Simulation summary

r2SCAN+rVV10 predicts that a substrate-free ultrathin film of anatase-type TiO₂ (parent space group I41/amd, (101) orientation, 4 cation layers) ((2×1) cell, NH-for-O substitution at a coverage of 2 per 39 Å² on each side) (remark: not checked against measurements; these methods wrongly put other TiO2 phases below rutile) has an energy relative to the bulk rutile (P42/mnm) phase and free NH3 and H2O at 0 K of 479.1 meV per cation and a total energy of the uncleaved crystal relative to that of bulk rutile (space group P42/mnm) of -4.3 meV per cation.